## the reaction HCOOH* + F* → HCOO* + HF* on Rh(111)
harmonic transition-state theory on RPBE//rev-vdW-DF2 results
remark: a lower minimum than the products' lies just after the saddle
300 °C reverse rate constant per site at unit coverages, log10(k/s⁻¹): 6.9

## dissociation of adsorbed SiI₃N(CH₃)₂ into SiI₂N(CH₃)₂* and I* on Si-terminated Mo₃Si(110)
harmonic transition-state theory on r2SCAN+rVV10//rev-vdW-DF2 results
remark: the same calculation in rev-vdW-DF2 missed its lab check on barriers; DFT didn't follow the whole path
300 °C reverse rate constant per site at unit coverages, log10(k/s⁻¹): -4.4
log10 γ at 300 °C, γ = reaction probability per gas-surface collision: 0.0

## the reaction CH3C(CH3)C(CH3)CH3* → CH3C(CH2)C(CH3)CH3* + H* on Ru(10-11)
harmonic transition-state theory on RPBE//rev-vdW-DF2 results
300 °C reverse rate constant per site at unit coverages, log10(k/s⁻¹): 3.4
log10 γ at 300 °C, γ = reaction probability per gas-surface collision: -12.0

## C₂H₆* dissociation to C₂H₅* + H* at the (111) surface of iridium
harmonic transition-state theory on RPBE//rev-vdW-DF2 results
300 °C reverse rate constant per site at unit coverages, log10(k/s⁻¹): 7.5
log10 γ at 300 °C, γ = reaction probability per gas-surface collision: -10.8

## reaction HCl* → Cl* + H* on Al/Ni-terminated NiAl(110) precovered with 8.5 O per nm², A = 0.94 nm²
harmonic transition-state theory on optB88-vdW//rev-vdW-DF2 results
remark: the same calculation in rev-vdW-DF2 missed its lab check on clean surfaces' barriers; the surface itself rearranges; the layer rearranges into a higher form than its reference, and a lower one may exist; the barrier may be too high, as the path starts above the reactants' lowest state
300 °C reverse rate constant per site at unit coverages, log10(k/s⁻¹): 3.5

## reaction cyclo[CCHCHCHCH]* → CHCHCHCHC* on Ni/Si-terminated NiSi(010) (axes b < a < c)
harmonic transition-state theory on r2SCAN+rVV10//rev-vdW-DF2 results
remark: the same calculation in rev-vdW-DF2 missed its lab check on barriers; the surface itself rearranges
log10 kr (s⁻¹) for the reverse reaction at 300 °C: -2.8

## MoBr₃* → MoBr₂* + Br* on the Mo/N-terminated β-Mo₂N(001) surface
harmonic transition-state theory on RPBE//rev-vdW-DF2 results
remark: no saddle, as the path falls straight to the products; a reactant or product has no intact minimum
300 °C reverse rate constant per site at unit coverages, log10(k/s⁻¹): 6.5

## elementary step SiH₂I* → SiHI* + H* on the Ni-terminated (100) surface of δ-Ni₂Si (axes b < a < c)
harmonic transition-state theory on RPBE//rev-vdW-DF2 results
300 °C reverse rate constant per site at unit coverages, log10(k/s⁻¹): 10.5

## the reaction AlHF2* → AlF2* + H* on Al/Co-terminated CoAl(110)
harmonic transition-state theory on optB88-vdW//rev-vdW-DF2 results
remark: the same calculation in rev-vdW-DF2 missed its lab check on barriers
300 °C reverse rate constant per site at unit coverages, log10(k/s⁻¹): 12.2
log10 γ at 300 °C, γ = reaction probability per gas-surface collision: 0.0

## reaction Al(CH3CH(CH2)CH3)(Cp)* → Al(CH3CH(CH2)CH3)* + (Cp)* on Al-terminated θ-CuAl2(001)
harmonic transition-state theory on RPBE//rev-vdW-DF2 results
remark: the path may not begin at the reactant's pose; no saddle was found on the path
300 °C reverse rate constant per site at unit coverages, log10(k/s⁻¹): 8.3

## the reaction Mo(CO)5* → Mo(CO)4* + CO* on Si-terminated hexagonal MoSi2(10-11)
harmonic transition-state theory on RPBE//rev-vdW-DF2 results
300 °C reverse rate constant per site at unit coverages, log10(k/s⁻¹): 0.2

## step NH₃* + F* → NH₂* + HF* on Mo(110) with a preadsorbed F coverage of 10.7 nm⁻², A = 1.12 nm²
harmonic transition-state theory on rev-vdW-DF2 results
remark: this method missed its lab check on clean surfaces' barriers; an adsorbed state may be short-lived; the layer has a lower arrangement that the search missed; the layer rearranges into a higher form than its reference, and a lower one may exist
300 °C reverse rate constant per site at unit coverages, log10(k/s⁻¹): 9.8